Calculated properties

crystal	symmetry	case	theory	remark	result
Pb2ZrTiO6 (lead zirconate titanate 50/50)	R3m, rhombohedral	silver substitutional on titanium	HSE06 hybrid DFT	-	Ag–O nearest-neighbour bond length for charge 0 1.99 Å; displacement of Ag from the lattice site in charge state 0 0.15 Å; Ag–O nearest-neighbour bond length for charge -1 2.11 Å; displacement of Ag from the lattice site in charge state -1 0.11 Å; Ag–O nearest-neighbour bond length for charge -2 2.11 Å; displacement of Ag from the lattice site in charge state -2 0.05 Å
HfO2	P42/nmc	Ag on Hf's site	r2SCAN meta-GGA	-	Ag–O nearest-neighbour bond length for charge -4 2.37 Å; displacement of Ag from the lattice site in charge state -4 0.02 Å
tetragonal barium metatitanate	P4mm, tetragonal	silver substitutional on titanium	HSE06 hybrid DFT	the perfect host is probably unstable at 0 K	Ag–O nearest-neighbour bond length for charge +1 1.95 Å; displacement of Ag from the lattice site in charge state +1 0.20 Å; Ag–O nearest-neighbour bond length for charge 0 2.00 Å; displacement of Ag from the lattice site in charge state 0 0.11 Å; Ag–O nearest-neighbour bond length for charge -1 2.01 Å; displacement of Ag from the lattice site in charge state -1 0.13 Å